We ran r2SCAN with spin-orbit coupling on CsPbBr3 (caesium lead bromide) (Cmcm) and found that its r2SCAN spin splitting at the valence band maximum is 0.000 meV, its r2SCAN Rashba coefficient α_R at the valence band maximum is 0.00 eV Å, its r²SCAN spin-splitting energy ΔE at the CBM is 0.000 meV, its CBM Rashba splitting parameter calculated with r²SCAN is 0.00 eV Å and its valley splitting at the valence band maximum (r2SCAN) is 0.000 meV.
When hexagonal LiZnSb (P63mc) is calculated with r2SCAN with spin-orbit coupling, the r2SCAN spin splitting at the valence band maximum is 39 meV, the r2SCAN Rashba coefficient α_R at the valence band maximum is 0.85 eV Å, the uniaxial share of the spin texture around the valence band maximum, calculated with r2SCAN is 50 %, the r2SCAN overall share of valence-band-edge spins along a single axis is 50 % and the r²SCAN spin-splitting energy ΔE at the CBM is 3 meV.